Calculated properties

1. ScSi2TaO8 (I-4): PET-OMAD-S (machine-learned potential) second-order elastic constant C44 85.84 GPa, isotropic Poisson ratio (VRH) 0.304, longitudinal sound speed in the polycrystalline material 7.890 km s⁻¹, polycrystalline transverse sound velocity 4.183 km s⁻¹, elastic Debye temperature θD 661.0 K
2. La2Ge2Se (R-3m): HSE12 DOS within ~0.2 eV of EF 0.242 states/eV per atom
3. MgZn2Se3 (Cmc2_1): HSE06 calculated band-gap energy 2.94 eV
4. SrLaLiSSe2 (Cmcm): PBEsol (remark: without LO-TO splitting) top zone-centre optical mode 419 cm-1